First-principles data

Crystal; Case; Method; Remark; Shortest Sb–Cl bond length (central atom to ligand) [Å]; Longest Sb(center)–Cl(ligand) distance [Å]; Antimony–oxygen distance [Å]; Angle Cl-Sb-Cl [deg]; Narrowest Cl–Sb–O angle [deg]; Maximum Cl-Sb-O angle [deg]
gaseous SbCl2(OiPr)⁺; doublet, cation of: dichloro(isopropoxo)antimony; ωB97X-D3(BJ); the ion is at best metastable; 2.279; 2.289; 2.120; 98; 90; 94